Calculated properties

Formula	Space group	Functional	Result
Ca1 In2 Pd4 Y1	P6̄m2	r2SCAN	mean Ca Bader volume 13.5 Å³; mean Y Bader volume 15.4 Å³; mean Pd Bader volume 22.9 Å³; mean In Bader volume 21.4 Å³
Dy1 O6 Pu1 Sr2	P2₁/c	r2SCAN+U	mean Sr Bader volume 17.0 Å³; mean Dy Bader volume 13.3 Å³; mean Pu Bader volume 14.5 Å³; mean O Bader volume 15.0 Å³
Li1 S4 Ta1 Tl2	C2	r2SCAN+rVV10	mean Li Bader volume 4.1 Å³; mean Tl Bader volume 30.0 Å³; mean Ta Bader volume 14.5 Å³; mean S Bader volume 32.4 Å³
Al5 Ni2 Ta1 Ti2	P4/mbm	r2SCAN	mean Ti Bader volume 11.3 Å³; mean Ta Bader volume 23.3 Å³; mean Ni Bader volume 22.4 Å³; mean Al Bader volume 11.2 Å³
As2 Rb3	C2/c	r2SCAN+rVV10	mean Rb Bader volume 30.2 Å³; mean As Bader volume 44.2 Å³
Mg1 Sc1 Zn2	Cmcm	r2SCAN	mean Sc Bader volume 12.5 Å³; mean Mg Bader volume 6.5 Å³; mean Zn Bader volume 26.0 Å³
Rh4 Sb3 Sc1 Sr2	P4̄m2	r2SCAN	mean Sr Bader volume 18.5 Å³; mean Sc Bader volume 12.0 Å³; mean Rh Bader volume 23.5 Å³; mean Sb Bader volume 24.8 Å³
C₅H₇N₅O₆	P1̄	r2SCAN+rVV10	mean C Bader volume 6.2 Å³; mean H Bader volume 2.2 Å³; mean O Bader volume 15.8 Å³; mean N Bader volume 11.8 Å³
La2MgNi3As4	P-4m2	r2SCAN	mean La Bader volume 21.3 Å³; mean Mg Bader volume 5.8 Å³; mean Ni Bader volume 14.2 Å³; mean As Bader volume 22.7 Å³
ErCo(CN)6·4H2O	Cmcm	r2SCAN+rVV10	mean Er Bader volume 12.4 Å³; mean Co Bader volume 7.7 Å³; mean C Bader volume 10.2 Å³; mean O Bader volume 18.7 Å³; mean N Bader volume 19.5 Å³; mean H Bader volume 2.1 Å³
Au3 Pt1 Sr3	C2/m	r2SCAN	mean Sr Bader volume 20.1 Å³; mean Pt Bader volume 29.8 Å³; mean Au Bader volume 34.2 Å³
La1 S4 Tl2 Y1	P2/m	r2SCAN+rVV10	mean Tl Bader volume 30.5 Å³; mean La Bader volume 20.9 Å³; mean Y Bader volume 14.8 Å³; mean S Bader volume 30.4 Å³
Ca(BC₄N₄)₂·3H₂O	P1̄	r2SCAN+rVV10	mean Ca Bader volume 11.8 Å³; mean B Bader volume 2.0 Å³; mean C Bader volume 12.3 Å³; mean O Bader volume 18.1 Å³; mean N Bader volume 21.7 Å³; mean H Bader volume 2.1 Å³
MoCo10B3	Fm-3m	r2SCAN	mean Mo Bader volume 13.2 Å³; mean Co Bader volume 10.4 Å³; mean B Bader volume 7.4 Å³
Fe1 Ir1 Pt2 Rh4	P2/m	r2SCAN	mean Fe Bader volume 9.7 Å³; mean Rh Bader volume 14.0 Å³; mean Ir Bader volume 15.9 Å³; mean Pt Bader volume 15.5 Å³
Pb5HfTi4O15	Cm	r2SCAN	mean Pb Bader volume 19.9 Å³; mean Hf Bader volume 10.1 Å³; mean Ti Bader volume 7.2 Å³; mean O Bader volume 12.8 Å³
As2 K2 Se6 U1	P1̄	r2SCAN+rVV10	mean K Bader volume 22.2 Å³; mean U Bader volume 21.0 Å³; mean As Bader volume 20.1 Å³; mean Se Bader volume 37.1 Å³
Co1 La4 Mg1	C2/c	r2SCAN	mean La Bader volume 32.5 Å³; mean Mg Bader volume 33.5 Å³; mean Co Bader volume 21.7 Å³
SrSbSe3	P212121	r2SCAN+rVV10	mean Sr Bader volume 18.8 Å³; mean Sb Bader volume 24.3 Å³; mean Se Bader volume 31.4 Å³
Ni1 V1 Zn1	I4mm	r2SCAN	mean V Bader volume 11.1 Å³; mean Ni Bader volume 12.8 Å³; mean Zn Bader volume 13.1 Å³
Ba4PI3	Cmmm	r2SCAN+rVV10	mean Ba Bader volume 31.0 Å³; mean P Bader volume 44.2 Å³; mean I Bader volume 51.9 Å³
CrHfSnO6	P-31c	r2SCAN+U	mean Cr Bader volume 6.8 Å³; mean Hf Bader volume 9.8 Å³; mean Sn Bader volume 10.1 Å³; mean O Bader volume 12.3 Å³
Bi1 Ca1 Rh1	Pnma	r2SCAN	mean Ca Bader volume 14.1 Å³; mean Rh Bader volume 25.8 Å³; mean Bi Bader volume 29.4 Å³
Mo1 S2 Se1 Te1 W1	P3m1	r2SCAN+rVV10	mean W Bader volume 14.5 Å³; mean Mo Bader volume 13.4 Å³; mean Te Bader volume 26.7 Å³; mean Se Bader volume 23.9 Å³; mean S Bader volume 22.0 Å³
Ba1 Mn3 O12 P3	Imma	r2SCAN+U	mean Ba Bader volume 24.6 Å³; mean Mn Bader volume 9.5 Å³; mean P Bader volume 2.8 Å³; mean O Bader volume 15.0 Å³
Li2Mn2(SO4)3	C2/c	r2SCAN+U	mean Li Bader volume 3.4 Å³; mean Mn Bader volume 10.2 Å³; mean S Bader volume 3.5 Å³; mean O Bader volume 15.8 Å³
Ru5 Ti4 Y1	P4/mmm	r2SCAN	mean Y Bader volume 14.0 Å³; mean Ti Bader volume 9.2 Å³; mean Ru Bader volume 20.6 Å³
Yb3Ge8	P-1	r2SCAN	mean Yb Bader volume 16.5 Å³; mean Ge Bader volume 23.0 Å³
Ni3 Sr2	Cmce	r2SCAN	mean Sr Bader volume 19.4 Å³; mean Ni Bader volume 20.5 Å³
Ag1 Au2 Zn6	C2/m	r2SCAN	mean Ag Bader volume 16.8 Å³; mean Au Bader volume 21.0 Å³; mean Zn Bader volume 13.0 Å³
Ba4 Cr2 S9 Ta1	P321	r2SCAN	mean Ba Bader volume 26.2 Å³; mean Cr Bader volume 9.6 Å³; mean Ta Bader volume 14.3 Å³; mean S Bader volume 27.6 Å³
As2 Ca4 S1	I4̄2d	r2SCAN	mean Ca Bader volume 14.4 Å³; mean As Bader volume 40.0 Å³; mean S Bader volume 34.3 Å³